DFT results

Formula, Symmetry, Functional, Remark, ΔH_mix relative to In₂Te₅ (C2/m) and In₂S₅ (C2/m) [meV/atom]
In₂Te₂S₃, "C2/m, monoclinic", r2SCAN+D4, doubtful: it includes the strain energy of another functional's geometry, -26.33
In₂Te₄S, "C2/m, monoclinic", PET-MAD-S 1.6+D3(BJ) (machine-learned potential), doubtful: the cell and its end members may not have kept one structure, 112.0
In2TeS4, C2/m, LDA, doubtful: it includes the strain energy of another functional's geometry, -97.54